formula  space group  case  method  remark  result
carbon in place of oxygen plus added hydrogen close to where amorphous Al₂O₃ meets the (001) surface of bixbyite-phase In₂O₃  -  in the bixbyite In₂O₃ region, d = 2.5 Å from interface 1  hybrid DFT (HSE06)  one site in one model; includes a wider rearrangement of the stack; not checked against measurements  H binding energy at fixed charge state q = +2 (free-atom reference, positive = bound) 0.97 eV
transition state for diffusion of F into the Al-terminated θ-CuAl2(001) surface  -  F at 1.4 at./nm², between its strongest binding sites on the surface and within 2.15 Å below it  rev-vdW-DF2  -  F height above the topmost atoms of the clean surface -0.54 Å; shortest d(F–Al) 1.94 Å; Bader charge on F -1.08 e
amorphous phase of Y₂Si₂O₇  -  one H2 molecule, static structure, most stable location in one simulation box, center-to-nearest-atom distance in undisturbed glass: 2.52 Å, shortest contact: H···O 2.38 Å  r2SCAN+rVV10  a learned potential made the glass  highest harmonic normal-mode frequency of the gas species with the glass network fixed 4280 cm-1; harmonic vibrational frequency of the guest's 2nd highest mode with the glass atoms frozen 720 cm-1; harmonic vibrational frequency of the guest's 3rd highest mode with the glass atoms frozen 560 cm-1; guest harm. vib. freq. (4th highest, glass fixed) 390 cm-1; guest harm. vib. freq. (5th highest, glass fixed) 330 cm-1; guest harm. vib. freq. (6th highest, glass fixed) 210 cm-1
aminated m-HfO₂(001) carrying 3.8 μ2-NH₂ and 3.8 μ2-OH per nm²  -  band of the bend of OH bonded to two Hf (the 3rd highest in wavenumber of 3 such; 2 modes per cell) at the reacting site after the step N-H* + MoO2Cl2 → N-MoO2Cl* + HCl, A_cell = 1.1 nm²  rev-vdW-DF2  not checked against measurements; the product may have lower forms  absolute IR intensity A per cell (E-field perpendicular to the surface) 32 km/mol
tetragonal (P42/nmc) HfO2 with Ba on 6.25% of the cation sites and W on 6.25% of the cation sites  -  stress-free, one quasi-random Hf28Ba2W2O64 cell  hybrid DFT (HSE06)  not checked against measurements; the tetragonal cell is distorted, and is tetragonal only on average  mean electronic dielectric constant 4.45
S-covered Ag(111) at a coverage of 6.9 S atoms/nm², starting from the clean surface  -  removal of one surface atom as Ag(g), A = 0.86 nm² per surface cell  rev-vdW-DF2//r2SCAN+rVV10  not checked against measurements; a rebuilt layer, which a real surface needn't reach; an upper bound  energy cost of removal at the easiest site found, with any ligands abstracted from the surface 2.77 eV
amorphous Ga-Zn-O with Ga:Zn = 1:1  -  Zn atom (bonded to 5 O at 1.96 to 2.21 Å), defect-free, melt-quenched sample 3  LAK on r2SCAN geometries  such values missed their lab check; a learned potential made the glass  ⁶⁷Zn quadrupole coupling constant (C_Q) -13.2 MHz
Al₂Sc  Fd-3m, No. 227  suspended (100)-oriented film, 0.5 nm in thickness,, N = 5 layers, Al-terminated both sides, T = 300 K, current along the better-conducting in-plane <110> axis  PBEsol on rescaled r2SCAN geometries  not checked against measurements  ballistic conductance per unit width G/W 3.37 G₀/nm; conductance per unit cross-section in the ballistic limit 0.521 ×10¹⁵ S/m²; conductance per unit cross section relative to bulk in the ballistic limit 0.956; ratio of electrical conductivity to that of the bulk for a common constant relaxation time 1.55
Si₂Ti  Cmcm, No. 63  V_Ti–P complex, relative to the defect-free crystal, P adjacent to 8 Si, PH₃ as P source and H₂ as by-product, pure Ti as reservoir for the removed Ti  RPBE on rescaled r2SCAN geometries  not checked against measurements  solution energy without ZPE correction 4.18 eV; solution energy including r2SCAN zero-point energy 4.00 eV
gas-phase ligand-exchange reaction Al(CH₃)₂Cl + SiH₂I₂ → Al(CH₃)₂I + SiH₂ClI  -  -  ωB97M-V//ωB97X-D3(BJ)  not checked against measurements  heat of reaction ΔH at 298 K -1.0 kJ mol⁻¹; molar Gibbs energy change on reaction at 100 °C and a pressure of 1 bar -3.3 kJ mol⁻¹; molar Gibbs energy change on reaction at 200 °C and a pressure of 1 bar -4.0 kJ mol⁻¹; molar Gibbs energy change on reaction at 300 °C and a pressure of 1 bar -4.7 kJ mol⁻¹; molar Gibbs energy change on reaction at 400 °C and a pressure of 1 bar -5.4 kJ mol⁻¹
Zn adatom on free-standing 1T-phase PtSe₂ monolayer with a single Pt monovacancy  -  -  HSE06+rVV10 on r2SCAN+rVV10 geometries  not checked against measurements; may not be converged; a trap on the path costs more to leave; from below, a trap on the path costs more to leave; the highest hop lies on one face, not in the crossing; leaving the opening costs more  Ea for penetration of the sheet from below, from the landing site 1.85 eV
NNb  P-6m2, No. 187  In diffusing by the vacancy mechanism, on the N sublattice, in a pair with one N vacancy  optB86b-vdW on r2SCAN geometries  not checked against measurements; activation energies built on it missed their lab check  activation energy for migration within the (001) plane 3.11 eV; upper-bound activation energy for migration in three dimensions 4.38 eV; peak energy of the highest impurity–vacancy exchange step, measured from the most strongly bound impurity–vacancy pair 1.98 eV
ZnO (P63mc) with Y on 1.39% of the Zn sites (5.9×10²⁰ cm⁻³)  -  periodic array of neutral dopants, at the undoped r2SCAN lattice, no spin-orbit coupling  DFT (r2SCAN)  the same calculation in HSE06 missed its lab check  εF − εv 2.113 eV; blue shift of the absorption edge 0.968 eV; optical effective mass of the conduction electrons 0.397 m0; plasma energy Ep without background dielectric screening 1.43 eV
gas-to-solid reaction forming one CoSi₂(s) from Co(CO)₄(g) and 6 SiH₂I₂(g), with 4 SiHI₃(g), 4 CO(g) and 4 H₂(g) as by-products  -  -  rev-vdW-DF2  this method missed its lab check, putting depositions too far uphill  reaction energy (electronic) 0.52 eV; Gibbs free energy of reaction at 200 °C and 1 bar partial pressure of each gas -2.34 eV; Gibbs free energy of reaction at 300 °C and 1 bar partial pressure of each gas -2.87 eV; Gibbs free energy of reaction at 400 °C and 1 bar partial pressure of each gas -3.41 eV
IrSi  Pnma, No. 62  Bi diffusing by the vacancy mechanism, replacing silicon, paired with a silicon vacancy, b the shortest and c the longest axis  RPBE on r2SCAN geometries  not checked against measurements; an upper bound; activation energies built on it missed their lab check  migration barrier Em (∥ [010]) 1.49 eV; upper-bound activation energy for migration in three dimensions 3.08 eV; peak energy of the highest impurity–vacancy exchange step, measured from the most strongly bound impurity–vacancy pair 0.97 eV
GaN  -  Li–S complex (Li(Ga)–S(N)), overall spin moment 1 μB when the defect charge is 0, 0 μB when it is -1  HSE06 + one-dimensional multiphonon theory  from an extrapolated curve; near or past the s-wave limit, so it only shows fast capture; such values missed their lab check badly, and real capture can be far faster  direct NMP hole capture cross section, 300 K, charge state -1 5e-13 cm²; direct NMP hole capture cross section, 150 K, charge state -1 9.2e-13 cm²; direct NMP hole capture cross section, 450 K, charge state -1 3.5e-13 cm²; Cp (300 K, direct multiphonon capture, defect charge q = -1 before capture) 5e-06 cm³/s; activation energy of the hole capture cross section near 300 K for charge state -1 -0.02 eV
reaction Ni(tmeda)Cl* → Ni(tmeda)* + Cl* on Al-terminated Ni2Al3(10-11)  -  tmeda: tetramethylethylenediamine  rev-vdW-DF2  this method missed its lab check  activation energy from the adsorbed reactant 0.21 eV
RuTi  Pm-3m, No. 221  substitutional Ca on the Ti site  DFT (r2SCAN)  not checked against measurements; may not be converged with the cell's size  heat of solution of calcium (references: bulk Ca and bulk Ti) 3.00 eV
Ti interstitial in carbon-doped oxide (SiCOH) with CH3:Si = 2:3  -  charge: +1, configurational average over supercells  DD-PBE0 on r2SCAN geometries  not checked against measurements; the glass is a bond-switching model; an electronic state is unsure; a lower path may be missing  Em (10 Å, from lowest-energy site) 2.69 eV
cleavage of B-O in B(OH)F-OSi(OH)₃ (cluster model for borosilicate glass) by HF₂⁻/NH₄⁺ in aqueous media  -  3 additional explicit water molecules, 1 M preassociated etchant, associative pathway  LC-ωPBE-D3(BJ)/SMD//B3LYP-D4  this method missed its lab check  free energy of the pre-reaction complex with respect to the isolated reactants at 25 °C 6.4 kJ mol⁻¹; G_rel of the 1st TS (forming B–F bond, 25 °C, zero at separated reactants) 25.4 kJ mol⁻¹; ΔG of the first intermediate (adduct) vs. separated reactants at 25 °C -22.8 kJ mol⁻¹; Gibbs energy ΔG of transition state 2 (transfer of hydrogen) relative to the infinitely separated reactants at 25 °C 7.4 kJ mol⁻¹; Gibbs energy ΔG of the 2nd intermediate (addition complex) relative to the infinitely separated reactants at 25 °C 6.2 kJ mol⁻¹; ΔG(separated reactants → product complex) at 25 °C -34.7 kJ mol⁻¹
amorphous SiO₂ slab bearing 4.1 OH per square nanometer of surface  -  band of the twist of CH2 bonded to two C (mixed with the rock of CH3 bonded to C; bend of CH bonded to two C and Ru; one mode per cell) at the reacting site before the step O-H* + O-Ru(EtCp)* → (O)2Ru* + EtCpH (earlier: Ru(EtCp)(dmpd) binds at O-H and loses dmpd as Hdmpd; dmpd = 2,4-dimethylpentadienyl), A_cell = 1.5 nm²  DFT (PBEsol)  not checked against measurements; one small patch, and a learned potential made the glass; rough, from few k-points  per-cell infrared absorption intensity summed over x and y in the surface plane 3.3 km/mol
rhombohedral AlLaO₃  -  substitutional Bi on the La site  hybrid DFT (HSE06)  -  shortest Bi–O bond length, q = 0 2.39 Å; Δr(Bi) from the lattice site, q = 0 0.09 Å; shortest Bi–O bond length, q = -1 2.45 Å; Δr(Bi) from the lattice site, q = -1 0.01 Å; shortest Bi–O bond length, q = -2 2.47 Å; Δr(Bi) from the lattice site, q = -2 0.10 Å
amorphous In-Ga-Zn oxide (In:Ga:Zn = 5:1:6)  -  In atom (bonded to 5 O; 2.65 Å from the defect) at an O vacancy holding one H (charge -1; as H on metal; the missing O was bonded to 3 In and 1 Zn; nearest metals Zn at 1.7 Å, In at 1.9 Å, In at 2.7 Å, Zn at 3.1 Å and In at 3.2 Å)  LAK on r2SCAN geometries  such values missed their lab check, which had only other elements; a learned potential made the glass; metals trap two of the electrons, and in HSE06 such forms are almost never as stable as charge +1  ¹¹⁵In NQCC (C_Q) -116 MHz
H_i in a-In-Si-O (In:Si = 5:1)  -  Δμ = 0 relative to ½H₂, EF = CBM, sample 1 with 155 atoms  DFT (r2SCAN)  a learned potential made the glass; not checked against measurements; the trap may ionise in a larger cell; includes a lasting rearrangement of the glass  formation energy of a hydroxyl with two nearby trapped electrons at the most stable site in charge state -1 0.30 eV